Simulation summary

transition-state theory on PBE0-D3(BJ) gives the gas-phase reaction Ta(NtBu)H(NEtMe)2 → Ta(NtBu)(NEtMe) + HNEtMe (remark: not checked against measurements; the saddle lies below the separated products) a decadic logarithm of k∞ in s⁻¹ at a temperature of 200 °C of -17.6, a decadic logarithm of k∞ in s⁻¹ at a temperature of 300 °C of -11.1 and a decadic logarithm of k∞ in s⁻¹ at a temperature of 400 °C of -6.6.

transition-state theory on r²SCAN-D4//PBE0-D3(BJ) gives the gas-phase reaction SiMe3(vinyl) → SiHMe3 + C2H2 (remark: not checked against measurements) a decadic logarithm of k∞ in s⁻¹ at a temperature of 200 °C of -25.0, a decadic logarithm of k∞ in s⁻¹ at a temperature of 300 °C of -18.2 and a decadic logarithm of k∞ in s⁻¹ at a temperature of 400 °C of -13.4.

transition-state theory on ωB97M(2)//PBE0-D3(BJ) predicts that the gas-phase reaction AlH2(NiPr2) → AlH2(NHiPr) + propene (remark: not checked against measurements) has a decadic logarithm of k∞ in s⁻¹ at a temperature of 200 °C of -19.4, a decadic logarithm of k∞ in s⁻¹ at a temperature of 300 °C of -13.6 and a decadic logarithm of k∞ in s⁻¹ at a temperature of 400 °C of -9.6.

transition-state theory on PBE0-D3(BJ) predicts that the gas-phase reaction SiCl3(NHiPr) → SiHCl3 + HN=CMe2 (remark: not checked against measurements) has a decadic logarithm of k∞ in s⁻¹ at a temperature of 200 °C of -17.2, a decadic logarithm of k∞ in s⁻¹ at a temperature of 300 °C of -12.0 and a decadic logarithm of k∞ in s⁻¹ at a temperature of 400 °C of -8.3.

transition-state theory on ωB97M(2)//PBE0-D3(BJ) predicts that the gas-phase reaction SeH(tBu) → SeH2 + Me2C=CH2 (remark: not checked against measurements; the program warned about an electronic state) has a decadic logarithm of k∞ in s⁻¹ at a temperature of 200 °C of -12.1, a decadic logarithm of k∞ in s⁻¹ at a temperature of 300 °C of -7.5 and a decadic logarithm of k∞ in s⁻¹ at a temperature of 400 °C of -4.3.

transition-state theory on ωB97M(2)//PBE0-D3(BJ) gives the gas-phase reaction AlH2F → AlH + HF (remark: not checked against measurements) a decadic logarithm of k∞ in s⁻¹ at a temperature of 200 °C of -23.5, a decadic logarithm of k∞ in s⁻¹ at a temperature of 300 °C of -16.9 and a decadic logarithm of k∞ in s⁻¹ at a temperature of 400 °C of -12.3.

transition-state theory on PBE0-D3(BJ) predicts that the gas-phase reaction GaH2(iPr) → GaH3 + propene (remark: not checked against measurements) has a decadic logarithm of k∞ in s⁻¹ at a temperature of 200 °C of -1.6, a decadic logarithm of k∞ in s⁻¹ at a temperature of 300 °C of 0.9 and a decadic logarithm of k∞ in s⁻¹ at a temperature of 400 °C of 2.7.

transition-state theory on r²SCAN-D4//PBE0-D3(BJ) predicts that the gas-phase reaction GaCl2(NHEt) → GaCl2(NH2) + C2H4 (remark: not checked against measurements) has a decadic logarithm of k∞ in s⁻¹ at a temperature of 200 °C of -17.3, a decadic logarithm of k∞ in s⁻¹ at a temperature of 300 °C of -11.9 and a decadic logarithm of k∞ in s⁻¹ at a temperature of 400 °C of -8.2.

transition-state theory on PBE0-D3(BJ) gives the gas-phase reaction ZnH(OiPr) → ZnH2 + Me2CO (remark: not checked against measurements) a decadic logarithm of k∞ in s⁻¹ at a temperature of 200 °C of -1.1, a decadic logarithm of k∞ in s⁻¹ at a temperature of 300 °C of 1.5 and a decadic logarithm of k∞ in s⁻¹ at a temperature of 400 °C of 3.3.

transition-state theory on r²SCAN-D4//PBE0-D3(BJ) gives the gas-phase reaction Mo(OEt)5 → MoH(OEt)4 + MeCHO (remark: not checked against measurements; the saddle lies below the separated products) a decadic logarithm of k∞ in s⁻¹ at a temperature of 200 °C of -6.2, a decadic logarithm of k∞ in s⁻¹ at a temperature of 300 °C of -2.7 and a decadic logarithm of k∞ in s⁻¹ at a temperature of 400 °C of -0.3.

transition-state theory on ωB97M(2)//PBE0-D3(BJ) predicts that the gas-phase reaction InH2(SiMe3) → InH + SiHMe3 (remark: not checked against measurements) has a decadic logarithm of k∞ in s⁻¹ at a temperature of 200 °C of -2.4, a decadic logarithm of k∞ in s⁻¹ at a temperature of 300 °C of 0.2 and a decadic logarithm of k∞ in s⁻¹ at a temperature of 400 °C of 1.9.

transition-state theory on r²SCAN-D4//PBE0-D3(BJ) gives the gas-phase reaction InH2(NiPr2) → InH2(NHiPr) + propene (remark: not checked against measurements) a decadic logarithm of k∞ in s⁻¹ at a temperature of 200 °C of -13.9, a decadic logarithm of k∞ in s⁻¹ at a temperature of 300 °C of -9.1 and a decadic logarithm of k∞ in s⁻¹ at a temperature of 400 °C of -5.7.

transition-state theory on ωB97M-V predicts that the gas-phase reaction W(OtBu)6 → W(OH)(OtBu)5 + Me2C=CH2 (remark: not checked against measurements) has a decadic logarithm of k∞ in s⁻¹ at a temperature of 200 °C of -8.3, a decadic logarithm of k∞ in s⁻¹ at a temperature of 300 °C of -4.5 and a decadic logarithm of k∞ in s⁻¹ at a temperature of 400 °C of -1.9.

transition-state theory on PBE0-D3(BJ) predicts that the gas-phase reaction Sn(NEtMe)2 → SnH(NEtMe) + MeN=CHMe (remark: not checked against measurements) has a decadic logarithm of k∞ in s⁻¹ at a temperature of 200 °C of -0.9, a decadic logarithm of k∞ in s⁻¹ at a temperature of 300 °C of 1.7 and a decadic logarithm of k∞ in s⁻¹ at a temperature of 400 °C of 3.5.

transition-state theory on ωB97M-V//PBE0-D3(BJ) gives the gas-phase reaction InMe2(OMe) → InHMe2 + HCHO (remark: not checked against measurements; the saddle lies below the separated products) a decadic logarithm of k∞ in s⁻¹ at a temperature of 200 °C of -1.1, a decadic logarithm of k∞ in s⁻¹ at a temperature of 300 °C of 1.4 and a decadic logarithm of k∞ in s⁻¹ at a temperature of 400 °C of 3.2.

transition-state theory on ωB97M(2)//PBE0-D3(BJ) predicts that the gas-phase reaction BH2(NiPr2) → BH + HNiPr2 (remark: not checked against measurements; the saddle lies below the separated products; the program warned about an electronic state) has a decadic logarithm of k∞ in s⁻¹ at a temperature of 200 °C of -37.4, a decadic logarithm of k∞ in s⁻¹ at a temperature of 300 °C of -27.7 and a decadic logarithm of k∞ in s⁻¹ at a temperature of 400 °C of -20.9.

transition-state theory on ωB97M-V//PBE0-D3(BJ) predicts that the gas-phase reaction AlH2(NHtBu) → AlH2(NH2) + Me2C=CH2 (remark: not checked against measurements) has a decadic logarithm of k∞ in s⁻¹ at a temperature of 200 °C of -21.0, a decadic logarithm of k∞ in s⁻¹ at a temperature of 300 °C of -14.9 and a decadic logarithm of k∞ in s⁻¹ at a temperature of 400 °C of -10.7.

transition-state theory on ωB97M-V//PBE0-D3(BJ) gives the gas-phase reaction GeH3(NHMe) → GeH4 + HN=CH2 (remark: not checked against measurements) a decadic logarithm of k∞ in s⁻¹ at a temperature of 200 °C of -25.4, a decadic logarithm of k∞ in s⁻¹ at a temperature of 300 °C of -18.7 and a decadic logarithm of k∞ in s⁻¹ at a temperature of 400 °C of -13.9.

transition-state theory on ωB97M-V//PBE0-D3(BJ) gives the gas-phase reaction SiH3(NHEt) → SiH4 + HN=CHMe (remark: not checked against measurements) a decadic logarithm of k∞ in s⁻¹ at a temperature of 200 °C of -22.4, a decadic logarithm of k∞ in s⁻¹ at a temperature of 300 °C of -16.3 and a decadic logarithm of k∞ in s⁻¹ at a temperature of 400 °C of -11.9.

transition-state theory on CCSD(T)//ωB97M-V gives the gas-phase reaction Zr(NHMe)4 → ZrH(NHMe)3 + HN=CH2 (remark: not checked against measurements; the saddle lies below the separated products) a decadic logarithm of k∞ in s⁻¹ at a temperature of 200 °C of -6.4, a decadic logarithm of k∞ in s⁻¹ at a temperature of 300 °C of -3.1 and a decadic logarithm of k∞ in s⁻¹ at a temperature of 400 °C of -0.7.

transition-state theory on PBE0-D3(BJ) predicts that the gas-phase reaction InH2(NHtBu) → InH + tBuNH2 (remark: not checked against measurements) has a decadic logarithm of k∞ in s⁻¹ at a temperature of 200 °C of -7.5, a decadic logarithm of k∞ in s⁻¹ at a temperature of 300 °C of -3.9 and a decadic logarithm of k∞ in s⁻¹ at a temperature of 400 °C of -1.3.

transition-state theory on r²SCAN-D4//PBE0-D3(BJ) gives the gas-phase reaction SbH2(SH) → SbH + H2S (remark: not checked against measurements; the products need a change of spin) a decadic logarithm of k∞ in s⁻¹ at a temperature of 200 °C of -4.8, a decadic logarithm of k∞ in s⁻¹ at a temperature of 300 °C of -1.6 and a decadic logarithm of k∞ in s⁻¹ at a temperature of 400 °C of 0.7.

transition-state theory on PBE0-D3(BJ) gives the gas-phase reaction SiCl3(NHMe) → SiHCl3 + HN=CH2 (remark: not checked against measurements) a decadic logarithm of k∞ in s⁻¹ at a temperature of 200 °C of -23.8, a decadic logarithm of k∞ in s⁻¹ at a temperature of 300 °C of -17.4 and a decadic logarithm of k∞ in s⁻¹ at a temperature of 400 °C of -12.9.

transition-state theory on CCSD(T)//PBE0-D3(BJ) predicts that the gas-phase reaction Ga(nPr)3 → GaH(nPr)2 + propene (remark: not checked against measurements) has a decadic logarithm of k∞ in s⁻¹ at a temperature of 200 °C of -1.7, a decadic logarithm of k∞ in s⁻¹ at a temperature of 300 °C of 1.0 and a decadic logarithm of k∞ in s⁻¹ at a temperature of 400 °C of 2.9.

transition-state theory on ωB97M-V//PBE0-D3(BJ) predicts that the gas-phase reaction La(vinyl)3 → LaH(vinyl)2 + C2H2 (remark: not checked against measurements; the saddle lies below the separated products) has a decadic logarithm of k∞ in s⁻¹ at a temperature of 200 °C of -4.6, a decadic logarithm of k∞ in s⁻¹ at a temperature of 300 °C of -0.9 and a decadic logarithm of k∞ in s⁻¹ at a temperature of 400 °C of 1.3.

transition-state theory on r²SCAN-D4//PBE0-D3(BJ) predicts that the gas-phase reaction Pb(NMe2)2 → PbH(NMe2) + MeN=CH2 (remark: not checked against measurements) has a decadic logarithm of k∞ in s⁻¹ at a temperature of 200 °C of 0.1, a decadic logarithm of k∞ in s⁻¹ at a temperature of 300 °C of 2.5 and a decadic logarithm of k∞ in s⁻¹ at a temperature of 400 °C of 4.1.

transition-state theory on CCSD(T)//PBE0-D3(BJ) predicts that the gas-phase reaction SiHMe(OEt)2 → Si(OEt)2 + CH4 (remark: not checked against measurements) has a decadic logarithm of k∞ in s⁻¹ at a temperature of 200 °C of -26.2, a decadic logarithm of k∞ in s⁻¹ at a temperature of 300 °C of -19.2 and a decadic logarithm of k∞ in s⁻¹ at a temperature of 400 °C of -14.4.

transition-state theory on ωB97M(2)//PBE0-D3(BJ) gives the gas-phase reaction GaMe2(NHEt) → GaMe2(NH2) + C2H4 (remark: not checked against measurements; a lower saddle may have been missed) a decadic logarithm of k∞ in s⁻¹ at a temperature of 200 °C of -19.1, a decadic logarithm of k∞ in s⁻¹ at a temperature of 300 °C of -13.4 and a decadic logarithm of k∞ in s⁻¹ at a temperature of 400 °C of -9.4.

transition-state theory on PBE0-D3(BJ) gives the gas-phase reaction GeMe3(NEtMe) → GeHMe3 + MeN=CHMe (remark: not checked against measurements) a decadic logarithm of k∞ in s⁻¹ at a temperature of 200 °C of -20.5, a decadic logarithm of k∞ in s⁻¹ at a temperature of 300 °C of -14.5 and a decadic logarithm of k∞ in s⁻¹ at a temperature of 400 °C of -10.3.

transition-state theory on r²SCAN-D4//PBE0-D3(BJ) gives the gas-phase reaction ZrCl3(OMe) → ZrHCl3 + HCHO (remark: not checked against measurements; the saddle lies below the separated products) a decadic logarithm of k∞ in s⁻¹ at a temperature of 200 °C of -15.1, a decadic logarithm of k∞ in s⁻¹ at a temperature of 300 °C of -9.7 and a decadic logarithm of k∞ in s⁻¹ at a temperature of 400 °C of -6.1.

transition-state theory on ωB97M-V//PBE0-D3(BJ) gives the gas-phase reaction Al(tBu)Cl2 → AlHCl2 + Me2C=CH2 (remark: not checked against measurements) a decadic logarithm of k∞ in s⁻¹ at a temperature of 200 °C of -4.9, a decadic logarithm of k∞ in s⁻¹ at a temperature of 300 °C of -1.9 and a decadic logarithm of k∞ in s⁻¹ at a temperature of 400 °C of 0.2.

transition-state theory on PBE0-D3(BJ) predicts that the gas-phase reaction BH2(NEtMe) → BH3 + MeN=CHMe (remark: not checked against measurements; the saddle lies below the separated products) has a decadic logarithm of k∞ in s⁻¹ at a temperature of 200 °C of -9.6, a decadic logarithm of k∞ in s⁻¹ at a temperature of 300 °C of -5.6 and a decadic logarithm of k∞ in s⁻¹ at a temperature of 400 °C of -2.7.